Q: What does vdW-DF-C09 give for triclinic VNbCuO₆ (P1)?
A: The net magnetic moment μ is 0.1 Bohr magnetons per atom.

Task: estimate the HSE03 result for tetragonal Al₃SnGd (I4mm).
Answer: net magnetic moment μ 1.5 Bohr magnetons per atom